First-principles data

- Hf1 N4 Na1 Ti2 (R-3m, No. 166): r²SCAN elastic shear modulus 111 GPa, modulus of elasticity in tension 272 GPa
- O5 Si1 Ti2 (I4$_{1}$/amd, No. 141): r2SCAN+U elastic shear modulus 58 GPa, modulus of elasticity in tension 159 GPa
- NiCuZn2 (Fm-3m): r²SCAN elastic shear modulus 40 GPa, modulus of elasticity in tension 110 GPa
- GaTeI (Pbca): r²SCAN elastic shear modulus 8 GPa, modulus of elasticity in tension 20 GPa
- PbZn16Hf15O48 (R3): r²SCAN elastic shear modulus 81 GPa, modulus of elasticity in tension 212 GPa
- In1 O2 Rb1 (Pna2$_{1}$, No. 33): r²SCAN elastic shear modulus 18 GPa, modulus of elasticity in tension 48 GPa
- Ba2Hf6N9 (P-31m): r²SCAN elastic shear modulus 93 GPa, modulus of elasticity in tension 233 GPa
- Cs1 Ga3 Te3 Th3 (P-31m, No. 162): r²SCAN elastic shear modulus 20 GPa, modulus of elasticity in tension 52 GPa
- B6 Nb8 Si3 W7 (I4/mcm, No. 140): r²SCAN elastic shear modulus 179 GPa, modulus of elasticity in tension 440 GPa
- ordered Ga$_{0.5}$Al$_{0.5}$Te (P6$_{3}$mc, No. 186): r2SCAN+rVV10 elastic shear modulus 16 GPa, modulus of elasticity in tension 40 GPa
- Hg2 N1 Ti2 (P-3m1, No. 164): r²SCAN elastic shear modulus 58 GPa, modulus of elasticity in tension 152 GPa
- Ag2 Al1 La1 S4 (I222, No. 23): r2SCAN+rVV10 elastic shear modulus 20 GPa, modulus of elasticity in tension 55 GPa